DFT results

[HSE06 ΔSCF on r²SCAN+rVV10 geometries] β-Si3N4(0001) with 6.0 NH2 and 6.0 NH per nm², surface N atom (bonded to 2 Si, and to Ga of the adsorbate; 1.4 Å below the adsorbate-free surface's top heavy atom) beside the adsorbed product of the step N-GaEt2* + NH3 → N-GaEt(NH2)* + C2H6 (earlier: GaEt3 binds at N-H and loses Et as C2H6), coverage 0.67 per nm² (remark: its lab check passed, but had no case like this; the product may have lower forms): N 1s XPS peak position on a binding-energy scale zeroed at the adsorbate-free surface's vacuum level and calibrated with one measured line = 400.19 eV, binding energy offset of the nitrogen 1s photoemission peak from the substrate's own peak = -0.25 eV
[HSE06 ΔSCF on r²SCAN+rVV10 geometries] SiO2 (amorphous, dried, strained and exposed Si, free OH: 1.4/nm²), N atom (bonded to 2 C and Si, and to Si of the surface) of intact adsorbed SiMe2(NMe2)2, 0.69 nm⁻² coverage (remark: its lab check passed, but had no case like this; one small patch, and a learned potential made the glass; the surface is metastable, as it has a lower form): N 1s XPS peak position on a binding-energy scale zeroed at the adsorbate-free surface's vacuum level and calibrated with one measured line = 406.15 eV